Calculated properties

| Crystal | Case | Functional | Remark | Result |
|---|---|---|---|---|
| Al on W's site in amorphous Ta40W35Si25 | mean over sites | DFT (r2SCAN) | not checked against measurements; a learned potential made the glass; only 1 site gave a value; sites were chosen for an easy hop of the host's atom | binding energy to a neighbouring W vacancy (positive if they attract) 0.05 eV; barrier to hop into a neighbouring W vacancy 1.84 eV; activation energy of the vacancy hop relative to W's own (barrier difference less binding) -0.98 eV |
| amorphous Ga-Zn oxide (Ga:Zn = 1:5) | O atom (bonded to 1 Ga and 3 Zn; 3.18 Å from the defect) at an O vacancy holding one H (charge -1; as H on metal; the missing O was bonded to 4 Zn; nearest metals Zn at 1.8 Å, Zn at 1.8 Å, Zn at 2.2 Å, Zn at 2.7 Å and Zn at 3.3 Å) | HSE06 on r2SCAN geometries | such values missed their lab check; a learned potential made the glass; metals trap two of the electrons, and in HSE06 such forms are almost never as stable as charge +1 | quadrupole coupling C_Q of ¹⁷O 3.45 MHz |
| amorphous SiO2 with 4.1 OH per nm² | reaction O-H* + Ru(tmm)(CO)3 → O-Ru(CO)3(tmm·H)* (Ru(tmm)(CO)3 = tricarbonyl(trimethylenemethane)ruthenium) at a full inhibitor layer of 1,2,4-triazole (bound by triazole + OH* → C2H2N3* + H2O; 3.4 per nm²), 1.45 nm² cell | optB88-vdW//r2SCAN+rVV10 | not checked against measurements; one patch of a glass that a learned potential made; the slab has a lower form | reaction energy (from the separated reactants to the adsorbed products) 1.40 eV |
| bare Si(001)-(2×1) surface, biaxial strain −3.0% | reaction Bi (second layer) + Si (top layer) → Bi (top layer) + Si (second layer) (direct exchange between the top two layers; the two bonded atoms swap places directly, with no adatom or vacancy to help), 2.22 nm² slab cell | RPBE//r2SCAN+rVV10 | not checked against measurements | reaction energy -1.70 eV |